First-principles data

LaMg$_{2}$Ag$_{4}$ (#139), on the lattice of SrMg2Ag4 by HSE12s -> calculated band gap 0.00 eV